Calculated properties

Q: What does r2SCAN give for YSc2PtAu2In3 in Amm2?
A: The average QTAIM charge of Y is 1.73 e, the average QTAIM charge of Sc is 1.63 e, the average QTAIM charge of Pt is -1.66 e, the average QTAIM charge of Au is -1.79 e and the average QTAIM charge of In is 0.09 e.

Task: estimate the r2SCAN result for LaSc2Cu4Al in R-3m.
Answer: average QTAIM charge of La 1.40 e, average QTAIM charge of Sc 1.45 e, average QTAIM charge of Cu -1.29 e and average QTAIM charge of Al 0.84 e